DFT results

We ran TM on a neutral iodine vacancy in Ca2PbI6 (calcium lead iodide) in P-31m (relative to the pure elements, supercell of 27 atoms) (remark: doubtful: it includes the strain energy of another functional's geometry) and found that its formation energy is 3.30 eV. When a neutral vacancy (site 1 of 2) in ruthenium metal in R-3m (relative to the pure elements, supercell of 36 atoms) is calculated with DFT-r2SCAN, the formation energy is 2.47 eV. We ran DFT-PBEsol on a neutral Se-on-S antisite in Pb3CdSSe3 in P1 (32-atom cell, from the pure elements) and found that its formation energy is 0.04 eV. When a neutral ruthenium-on-vanadium antisite defect in VRu3Si2 (vanadium ruthenium silicide) in P4/mmm (relative to the pure elements, supercell of 24 atoms) is calculated with DFT-r2SCAN, the formation energy is 1.17 eV. When a neutral O interstitial in SrRhCoO6 in P312 (27-atom cell, from the pure elements) is calculated with DFT-r2SCAN, the formation energy is 0.76 eV. We ran DFT-PBEsol on a neutral Hg-on-Zn antisite in HgZnS2 in R3m (28-atom cell, from the pure elements) and found that its formation energy is 1.16 eV. We ran DFT-HSE06 on a neutral Pt vacancy in MgPt2Ga in P4/mmm (32-atom cell, from the pure elements) (remark: doubtful: it includes the strain energy of another functional's geometry) and found that its formation energy is 2.13 eV. When a neutral titanium-on-cobalt antisite defect in Ti-Co compound Ti5Co3 in P63/mcm (32-atom cell, Co-rich growth conditions) is calculated with MACE-MPA-0 (machine-learned potential), the formation energy is 2.11 eV. When a neutral selenium-on-lead antisite defect (next to 2 S, 1 Se and 3 Te) in Pb5S2SeTe2 in C2/m (relative to the pure elements, supercell of 30 atoms) is calculated with DFT-r2SCAN (remark: doubtful), the formation energy is 2.06 eV. We ran r2SCAN+rVV10 on a neutral Co-on-Ge antisite in Co6BGe2 in P-62m (27-atom cell, from the pure elements) (remark: doubtful: it includes the strain energy of another functional's geometry) and found that its formation energy is 0.22 eV. We ran WC on a neutral Pb vacancy (site 3 of 3) in Pb3Sn2Se4Te in Cm (30-atom cell, from the pure elements) (remark: doubtful: it includes the strain energy of another functional's geometry) and found that its formation energy is 1.67 eV. We ran TM on a neutral copper vacancy in Ni-Cu-Al compound Ni2CuAl3 in P21/m (relative to the pure elements, supercell of 24 atoms) (remark: doubtful: it includes the strain energy of another functional's geometry) and found that its formation energy is 0.55 eV. When a neutral platinum-on-yttrium antisite defect in Y-Pt-Pd compound Y2PtPd5 in Pbam (relative to the pure elements, supercell of 32 atoms) is calculated with DFT-HSE06 (remark: doubtful: it includes the strain energy of another functional's geometry), the formation energy is 4.18 eV. We ran DFT (LDA) on a neutral Al vacancy in GaAlNAs in P2221 (32-atom cell, from the pure elements) (remark: doubtful: it includes the strain energy of another functional's geometry) and found that its formation energy is 2.60 eV. We ran DFT-r2SCAN on a neutral iridium vacancy in Ti-Ir-Rh compound Ti2IrRh9 in P4/mmm (relative to the pure elements, supercell of 48 atoms) (remark: doubtful) and found that its formation energy is 1.46 eV. We ran DFT-HSE06 on a neutral selenium vacancy (next to 1 Cd and 3 Zn) in ordered Cd0.25Zn0.75Se in Pmm2 (relative to the pure elements, supercell of 32 atoms) (remark: doubtful: it includes the strain energy of another functional's geometry) and found that its formation energy is 3.33 eV. We ran mBEEF on a neutral nitrogen vacancy (site 3 of 4) in ordered Sn1.5Si1.5N4 in C2 (relative to the pure elements, supercell of 28 atoms) (remark: doubtful: it includes the strain energy of another functional's geometry) and found that its formation energy is 3.05 eV. We ran MACE-MPA-0 (machine-learned potential) on a neutral copper-on-tungsten antisite defect (next to 4 Ag and 8 Al) in W-Ag-Cu-Al compound W2Ag2CuAl3 in P4mm (relative to the pure elements, supercell of 32 atoms) and found that its formation energy is -0.91 eV. When a neutral platinum vacancy (5-fold site) in Zr2RuPt3Si4 (zirconium ruthenium platinum silicide) in P-4m2 (relative to the pure elements, supercell of 30 atoms) is calculated with DFT-HSE06 (remark: doubtful: it includes the strain energy of another functional's geometry), the formation energy is 3.70 eV. When a neutral Sn interstitial in Au2CuSn4 in C2/m (28-atom cell, from the pure elements) is calculated with DFT-HSE06 (remark: doubtful: it includes the strain energy of another functional's geometry), the formation energy is 1.72 eV. When a neutral platinum-on-gold antisite defect in Ca2PtAuN (calcium platinum gold nitride) in P4/mmm (relative to the pure elements, supercell of 30 atoms) is calculated with DFT-PBEsol, the formation energy is 0.12 eV. When a neutral Se interstitial in In3SbSe2 in I4/mmm (30-atom cell, from the pure elements) is calculated with DFT-HSE06 (remark: doubtful: it includes the strain energy of another functional's geometry), the formation energy is 1.38 eV. When a neutral lanthanum vacancy in La-Y-Zn-Al compound LaYZnAl in F-43m (relative to the pure elements, supercell of 32 atoms) is calculated with TPSS (remark: doubtful: it includes the strain energy of another functional's geometry), the formation energy is 2.45 eV. We ran DFT-HSE06 on a neutral carbon vacancy in CN2O2Y2 in P63/mmc (relative to the pure elements, supercell of 42 atoms) and found that its formation energy is 3.64 eV.